First-principles data

At the r2SCAN's bands fitted to HSE06's (with spin-orbit coupling) level, α-O₂Te (temperature: 300, bands: hse06, carriers: holes, doping: 19) shows a band gap of the bands used, in HSE06 with spin-orbit coupling of 4.06 eV.

At the GGA-PBEsol level, KSb₂Zn₂ [I4/mmm] shows a phonon-limited resistivity at 300 K along the best direction of 26.71 μΩ cm, a ratio of the highest to the lowest resistivity by direction of 58.44, a phonon-limited resistivity at 77 K by Ziman's formula of 9.38 μΩ cm, a rise of the phonon-limited resistivity with temperature at 300 K of 0.34 % per K, a Drude lifetime of the electrons at 300 K of 6.5 fs and a plasma energy in PBEsol of 4.34 eV.

According to rev-vdW-DF2, BrH₂Se₂Y [P2₁/m] has a formation energy of -0.93 eV/atom.

At the r²SCAN level, CdNb₃ [Pm3̄n] shows a magnetic moment of 0.00 μB/atom.

At the r2SCAN, averaged at 300 K level, Al₂CuSbSe₂ [Cmc2₁] shows a mean hole mass of 0.38 mₑ.

At the PET-MAD, harmonic (on a structure that the potential relaxed and DFT didn't) level, BiCsSr [P4/nmm] (element: Cs) shows a lowest optical phonon at Γ (negative if imaginary) by a learned potential of 36 cm⁻¹, a highest phonon at Γ without the LO shift by a learned potential of 128 cm⁻¹, a lowest phonon among the waves that double the cell (negative if imaginary) by a learned potential of 15 cm⁻¹, a most imaginary phonon (negative, or 0 if there is none) by a learned potential of 0 cm⁻¹, a top of the phonon spectrum by a learned potential of 148 cm⁻¹ and a mean phonon frequency by a learned potential of 69 cm⁻¹.

At the Boltzmann equation in PET-MAD (on a structure that the potential relaxed and DFT didn't) level, As₃Cd₂Li₃Mg [I4̄m2] (temperature: 300, grain: 50) shows a free path beyond which half of the heat is carried at 300 K by the Boltzmann equation in a learned potential of 85.8 nm and a mean lattice thermal conductivity in grains of 50 nm at 300 K by the Boltzmann equation in a learned potential of 1.6 W/(m K).

According to r2SCAN+rVV10, Na₂O₃P₂S₃ [P1] has a density of 2.18 g/cm³, an energy above competing phases of 51 meV/atom and a cohesive energy of 4.23 eV/atom.

According to HSE, Cs₂F₆LiY [Fm3̄m] has a theoretical least direct gap of 9.65 eV.

According to HSE, AlAsO₄ [Cmcm] has a formation energy of -2.02 eV/atom. Experiment gives AlAsO4 (P3121) a formation enthalpy of -1431.1 kJ/mol (298.15 K).

According to r2SCAN+rVV10, MoO3 [Ima2] has a magnetic moment of 0.00 μB/atom.

According to GGA-PBEsol, Cu₂Li [I4/mmm] has a resistivity at 300 K of a square wire 8 nm wide of 11.7 μΩ cm.